First-principles data

Task: estimate the DFT-r2SCAN result for CsLiAm2O4 [Cmcm].
Answer: formation energy -2.63 eV per atom

Q: What does r²SCAN+rVV10 give for C12H9ClMnN8 [P-1]?
A: The ΔE_hull is 336 meV/atom, the E_coh is 4.99 eV per atom and the D_calc is 1.73 g/cm3.